DFT results

* intermediate in the aqueous cleavage of the Ti-N bond of TiF3-NH2 (a cluster model of the oxidised surface of a nitride of Ti) by HCl, 3 further explicit waters, etchant at 1 mol/L, its parts already together, a path on which the metal first binds the new group; at this point: with the bond whole and a new group other than water on the metal: B3LYP-D4/C-PCM r(Ti–N_leaving) 2.205 angstrom
* third transition state in the aqueous cleavage of the Ti-N bond of Ti(OH)3-NH2 (a cluster model of the oxidised surface of a nitride of Ti) by H2O2 (keeping its O-O bond), 3 further explicit waters, etchant at 1 mol/L, a path on which the metal first binds the new group; at this point: H transfer: B3LYP-D4/C-PCM r(Ti–N_leaving) 2.242 angstrom, imaginary frequency magnitude 598 cm^-1